Ti$_3$WC$_2$As$_2$ in No. 156 by HSEsol+SOC -> DOS near E$_F$ (about ±0.2 eV) 0.171 states/eV per atom
MgV$_4$AlC$_2$ in No. 187 by MACE-MPA-0 (machine-learned potential) -> lowest zone-center optical phonon frequency (negative if imaginary) 86.00 cm⁻¹